Simulation summary

At the r2SCAN level, a dilute solid solution of lithium in niobium molybdenum carbide Nb2Mo2C3 [#12] shows a heat of solution of Li of 0.46 eV, a heat of solution of Li at saturation of 0.46 eV and a change of volume by one atom of Li of -3.4 Å³. At the r2SCAN level, a dilute Li solute in NbB3 [C2/c] shows a heat of solution of Li of -1.75 eV, a heat of solution of Li at saturation of -0.38 eV and a change of volume by one atom of Li of -2.8 Å³. At the r2SCAN level, a dilute solid solution of lithium in niobium carbide Nb3C [#59] shows a heat of solution of Li of 2.02 eV, a heat of solution of Li at saturation of 2.02 eV and a change of volume by one atom of Li of -3.0 Å³.